- KAgC₂ (P4/mmm): r²SCAN density 2.965 g/cm³, mean distance to the nearest neighbour 1.895 Å, mean distance from K to its 8 nearest neighbours 3.070 Å
- TaNiGa (F4̄3m), -1% (001) biaxial strain: HSE density 11.26 g/cm³, mean distance to the nearest neighbour 2.457 Å, shortest distance from Ga to its first shell of neighbours 2.457 Å, longest distance from Ga to its first shell of neighbours 2.457 Å, strain normal to the (001) plane 0.813 %
- Hf4PtCu (P4/mmm): r²SCAN density 14.19 g/cm³, mean distance to the nearest neighbour 2.850 Å, lattice constant a 3.246 Å, lattice constant c 10.81 Å, mean distance from the Pt site to its 12 nearest neighbours 2.986 Å
- InZn₅ (P4/mmm): r²SCAN density 7.485 g/cm³, mean distance to the nearest neighbour 2.718 Å, lattice constant a 2.889 Å, lattice constant c 11.74 Å, mean distance from the Zn site to its 12 nearest neighbours 2.815 Å
- SnPb₃Se₃Te (R3m): HSE density 6.810 g/cm³, mean distance to the nearest neighbour 2.843 Å, lattice constant a 10.49 Å, lattice constant c 8.486 Å, mean distance from the Sn site to its 3 nearest neighbours 2.902 Å
- ordered Nb₀.₅Ta₀.₅WMo₂ (P4/mmm): r²SCAN density 13.16 g/cm³, mean distance to the nearest neighbour 2.759 Å, lattice constant a 4.505 Å, lattice constant c 6.375 Å, mean distance from the Nb site to its 8 nearest neighbours 2.758 Å
- Hf₃NbSn₂ (Amm2): r²SCAN density 11.43 g/cm³, mean distance to the nearest neighbour 3.004 Å, lattice constant a 5.163 Å, lattice constant b 5.169 Å, lattice constant c 9.427 Å, mean distance from Nb to its 14 nearest neighbours 3.218 Å
- Cu₂Ag₅ (C2/m): r²SCAN density 10.08 g/cm³, mean distance to the nearest neighbour 2.727 Å, lattice constant a 8.882 Å, lattice constant b 3.976 Å, lattice constant c 6.284 Å, β of the conventional cell 98.20 °